Simulation summary

- Cs2AgAuTe2 (space group P-6m2), -1% uniaxial strain along [0001]: r2SCAN volume 37.1 Å³/atom